Computed values

When an O atom (bonded to C and Si, and to Si of the surface) of intact adsorbed Si(OEt)4 on bare Si(100) slab with p(2×2) dimer buckling (adsorbed at a surface density of 0.85 × 10¹⁴ per cm²) is calculated with HSE06 ΔSCF on r2SCAN+rVV10 geometries (remark: its lab check passed, but had no case like this; at best metastable, as a reacted form is lower), the EB(O 1s) (adsorbate-free surface E_vac = 0, calibrated to one experimental line) is 538.90 eV.
We ran PBEsol ΔSCF on r2SCAN+rVV10 geometries on a surface O atom (bonded to 3 Al, and to Hf of the adsorbate; 0.2 Å below the adsorbate-free surface's top heavy atom; one of 2 alike) beside the adsorbed product of the step HfCl3* → HfCl2* + Cl* (earlier: HfCl4 dissociates at its bond to Cl) on bare α-Al2O3(0001) (coverage 0.73 per nm²) (remark: its lab check passed, but had no case like this; the product may have lower forms) and found that its EB(O 1s) (adsorbate-free surface E_vac = 0, calibrated to one experimental line) is 536.42 eV and its XPS chemical shift of O 1s from the substrate component is 0.96 eV.
When an O atom (in C2H4O; bonded to C, and to Si of the surface) of reacted MeCHO (turned into C3H7O (with CH3 from the slab, on Si)) on amorphous SiO2 with 4.1 Si-CH3 groups/nm² (adsorbed at a surface density of 0.69 × 10¹⁴ per cm²) is calculated with HSE06 ΔSCF on r2SCAN+rVV10 geometries (remark: its lab check passed, but had no case like this; one small patch, and a learned potential made the glass; other products may be lower), the EB(O 1s) (adsorbate-free surface E_vac = 0, calibrated to one experimental line) is 536.77 eV and the XPS chemical shift of O 1s from the substrate component is -0.50 eV.
When an O atom (bonded to 3 Al at 1.76 to 2.03 Å; 2.7 Å from the defect's centre; 5.3 Å into the amorphous Al2O3 from the electrode's outer plane) at interstitial O (3.5 Å into the amorphous Al2O3 from the electrode's outer plane) in a stack of amorphous Al2O3 layer between (110)-oriented molybdenum electrodes with an additional 6.2 oxygen atoms per square nanometre is calculated with r2SCAN ΔSCF (remark: atoms' shifts narrowly missed their lab check; one small model of the interface; the stack has a lower, rebuilt form; includes a wider rearrangement of the stack; the oxide's binding energies are probably too high), the O 1s BE (vs. EF, calibrated to one measured line) is 531.63 eV.
We ran PBEsol ΔSCF on r2SCAN+rVV10 geometries on Ta2O5 (amorphous, 4.7 surface OH per nm²) (remark: its lab check passed, but had no case like this; one small patch, and a learned potential made the glass; the surface is metastable, as it has a lower form) and found that its O 1s core ionization energy at an interior site around 6 Å deep (from the vacuum level, calibrated to one experimental peak) is 535.34 eV.
We ran r2SCAN ΔSCF on HSE06 geometries on the mean line of the regular O atoms inside the amorphous Al2O3 in a stack of Al2O3/In0.5Ga0.5As(001) stack (cation-terminated substrate) (remark: one small model of the interface; the alloy is an ordered stand-in) and found that its EB(O 1s) vs. In0.5Ga0.5As VBM, calibrated on one measured line is 530.93 eV.
When a surface O atom (bonded to 2 H and Hf; donating an H bond to Cl, donating an H bond to O; 2.8 Å below the adsorbate-free surface's top heavy atom) beside intact adsorbed TiCl4 on amorphous HfO2 with 6.7 OH per nm² (coverage 0.84 per nm²) is calculated with HSE06 ΔSCF on r2SCAN+rVV10 geometries (remark: its lab check passed, but had no case like this; one small patch, and a learned potential made the glass; a bond of the surface opens), the EB(O 1s) (adsorbate-free surface E_vac = 0, calibrated to one experimental line) is 537.50 eV and the XPS chemical shift of O 1s from the substrate component is 3.15 eV.
When a surface O atom (bonded to H and 2 Zn; accepting an H bond from O, donating an H bond to O; 0.3 Å above the adsorbate-free surface's top heavy atom) beside reacted acetic acid (split into C2H3O2 (on Zn) and H (on O)) on hydroxylated (0001) slab of wurtzite ZnO (bridging OH: 5.6 nm⁻²) (adsorbed at a surface density of 0.92 × 10¹⁴ per cm²) is calculated with HSE06 ΔSCF on r2SCAN+rVV10 geometries (remark: the slab has an unscreened polarization field; the slab's own field lowers the top's lines by roughly 0.2 eV against the substrate's; other products may be lower), the EB(O 1s) (adsorbate-free surface E_vac = 0, calibrated to one experimental line) is 534.17 eV and the XPS chemical shift of O 1s from the substrate component is 1.05 eV.